β-Si3N4 (P63/m), interstitial Fe, net spin 2 μB at charge 0 and 3 μB at charge -1, in a metastable form at charge -1 by DD-r2SCAN => configuration coordinate displacement ΔQ for the 0/-1 transition 3.53 amu^½ Å, maximum ionic displacement between the 0 and -1 charge states 0.49 angstrom
interstitial H near the interface of Si4O5N2 on Si(001), 0.5 Å into the Si from interface 2, bonded to 1 N at charge +1, bonded to 1 Si at charge -1 by hybrid DFT (HSE06) (remark: one site in one model; a metastable level; this method missed its lab check; includes rebonding) => configuration coordinate displacement ΔQ for the 0/-1 transition 7.5 amu^½ Å
monoclinic hafnium oxide, Ag-on-Hf substitution, spin-polarized, total moment 1 μB at charge state 0 and 0 μB at charge state -1 by HISS (remark: one charge is never the lowest (negative U)) => configuration coordinate displacement ΔQ for the 0/-1 transition 3.60 amu^½ Å, maximum ionic displacement between the 0 and -1 charge states 0.18 angstrom
diamond cubic silicon, N at an interstitial site, spin-polarized, total moment 0 μB at charge state +1 and 1 μB at charge state 0 by HISS => configuration coordinate displacement ΔQ for the +1/0 transition 1.72 amu^½ Å, maximum ionic displacement between the +1 and 0 charge states 0.30 angstrom